First-principles data

At the DFT-PBEsol level, a neutral native barium interstitial (Ba_{i}) in SrBa2B2O6 in C2/m, No. 12 (pure-element reservoirs, 33-atom supercell) shows a ΔE_f of 4.43 eV.
At the DFT-PBEsol level, a neutral Sr vacancy (site 1 of 2) in Sr4RuGaO8 in Cmmm (28-atom cell, from the pure elements) (remark: not the ground state) shows a ΔE_f of 7.10 eV.